DFT results

compound	space group	system	theory	remark	p-orbital spin population in the atom's PAW sphere [electrons]
monoclinic HfO2	P21/c	Ca on Hf's site next to W on Hf's site, charge +1, spin 1/2, about C1 symmetry, nucleus: O with 3 Hf at 2.04 to 2.16 Å, 2.61 Å from the atom with the most spin	DFT-HSE06	this charge is never the stable one	0.081
monoclinic ZrO2	P21/c	Cl on O's site next to Ga on Zr's site, charge +1, spin 1/2, on the O site with 3 Zr at a mean 2.09 Å, about C1 symmetry, nucleus: O with 2 Zr at 2.05 to 2.11 Å and 1 O at 2.26 Å, with the most spin	DFT-HSE06	this charge is never the stable one	0.540